Computed values

At the r2SCAN+rVV10 level, bismuth substituting for tellurium (next to 3 Sc) in GeSb₂Sc₂Te₇ in P-3m1 (site fraction 1/21) shows a unit-cell edge length a of 4.203 Å, a cell parameter along the c axis of 23.88 Å, an average distance from the dopant site to its 3 nearest neighbors of 2.923 Å and a volume change per atom of -1.147 %.
According to r2SCAN, the Zr-Ga-Sn compound Zr₅GaSn₂ in I4/mcm has a unit-cell edge length a of 11.19 Å, a cell parameter along the c axis of 5.522 Å, a D_calc of 7.329 g/cm3, a mean distance to the closest neighbouring atom of 2.869 Å and a min. internuclear distance of 2.761 Å.
According to r2SCAN, titanium substituting for yttrium in yttrium indium aluminum nitride YInAlN₃ in P2₁ (site fraction 1/6) has a unit-cell edge length a of 6.011 Å, a lattice constant b of 5.363 Å, a cell parameter along the c axis of 6.029 Å, an average distance from the dopant site to its 4 nearest neighbors of 1.977 Å and a volume change per atom of -1.299 %.
At the r2SCAN level, the barium magnesium gold germanide Ba₂MgAu₄Ge₃ in C222 shows a unit-cell edge length a of 6.511 Å, a lattice constant b of 6.524 Å and a cell parameter along the c axis of 10.88 Å.